Task: estimate the r2SCAN+rVV10 result for layered hexagonal (held flat) AlN with Si on 6.25% of the cation sites and compensating vacancies on 2.08% of the cation sites (stress-free, one quasi-random Al44Si3N48 cell).
Answer: average volume per cation 19.21 Å3 and lattice constant ratio (c/a) 1.263

Task: estimate the ωB97M-V//ωB97X-D3(BJ) result for the gas-phase dissociative electron attachment e⁻ + AlCl(NHtBu) → Al(NHtBu) + Cl⁻ (remark: not checked against measurements).
Answer: thermodynamic energy threshold E_thr at 0 K -0.38 eV

Task: estimate the rev-vdW-DF2 result for one Ni atom on free-standing monolayer 1H-NbS2 with one S vacancy in the upper face (remark: not checked against measurements; a trap on the path costs more to leave).
Answer: out-of-plane diffusion barrier across the sheet from the top side, from the landing site 1.45 eV and crossing barrier from the lower face to the upper face, with the landed adatom as initial state 2.02 eV

Q: What does HSE06 (relaxed in HSE06) give for interstitial H in amorphous In-Ga-Zn oxide (In:Ga:Zn = 1:1:2) (remark: a learned potential made the glass; not checked against measurements; only 11 of 32 sites gave a value; in r2SCAN it would probably ionise first at some sites; a larger cell would probably lower r2SCAN's barrier at most sites)?
A: The standard deviation across sites of the minimum activation energy for a single hop of H from a metal to a hydroxyl, in the -1 charge state is 0.32 eV.